DFT results

r2SCAN on r2SCAN+rVV10 geometries run on Nb2O5 in non-crystalline form, one He atom, single-cell bottleneck in a ring containing 6 niobium and 6 oxygen atoms, center-to-nearest-atom distance 2.08 Å in the pristine glass, closest approach 2.35 Å between He and O (remark: not checked against measurements; a learned potential made the glass) finished: activation energy for permeation, from the gas phase to the top of the easiest path through the glass = 0.21 eV, diffusion barrier (highest point on the lowest-barrier path through the glass, relative to the lowest-energy site) = 0.22 eV